DFT results

- LuScCr4Si4 (No. 12): PBEsol+DMFT at 600 K with a fixed double counting relative DMFT spectral weight of the magnetic ions at the poorer gap edge (taken as 0 for no gap or a gap set by a wide band) 0.00 %
- Ti2Ni3Bi3 (P3m1): r²SCAN+rVV10 (remark: the magnetic order is undecided) highest magnetic moment on any atom 0.08 μ_B, μ_0M_s 0.01 T, modulus of the electron spin polarization P(E_F) 15 %, min(E_non-FM) − E_FM 0.0 meV per magnetic atom